DFT results

PBEsol run on LiCl (space group P42/mnm), (001) surface, 11.8 Å film finished: ionization potential = 7.4 eV